Task: estimate the r2SCAN meta-GGA result for Ti3Nb2C3N2 (space group P63mc).
Answer: density 6.32 g/cm³, energy above competing phases 27 meV/atom, cohesive energy 7.16 eV/atom and states at Fermi level 0.30 per eV per atom

Q: What does r2SCAN meta-GGA give for ScTeS (space group #2)?
A: The bulk modulus is 19 GPa.